Computed values

With PBE, we obtain for Nb5TaN6 (space group P-6) (remark: doubtful: it includes the strain energy of another functional's geometry) a TaN–NbN mixing energy (P-62m endmembers as reference) of -6.335 meV atom⁻¹.